Simulation summary

Task: estimate the r2SCAN0 result for KYbSiS4 in P21.
Answer: theoretical energy gap 3.8 eV
As measured, KYbSiS4 (monoclinic) has a band gap of 2.34 eV (single crystal).